{"compound": "H-terminated Si(100)-(2×1) (one H per dimer atom)", "system": "band of the Si-H stretch of SiH bonded to three Si (4 modes per cell) at the reacting site before the step Si-H* + Mo(NtBu)2(NMe2)2 → Si-Mo(NtBu)2(NMe2)* + HNMe2, supercell cross-section 1.2 nm²", "method": "rev-vdW-DF2", "remark": "not checked against measurements", "out-of-plane IR intensity per cell [km/mol]": 69}
{"compound": "β-Si₃N₄(0001) (NH₂: 6.0 nm⁻², NH: 6.0 nm⁻²)", "system": "band of the wag of NH2 bonded to Hf and Si (the lower in wavenumber of 2 such; one mode per cell) at the reacting site before the step N-HfCl(NH2)2* + NH3 → N-Hf(NH2)3* + HCl (earlier: HfCl4 binds at N-H and loses Cl as HCl, then NH3 replaces the grafted group's Cl with NH2, releasing HCl (twice)), supercell cross-section 1.5 nm²", "method": "r2SCAN+rVV10", "remark": "not checked against measurements", "out-of-plane IR intensity per cell [km/mol]": 6.0}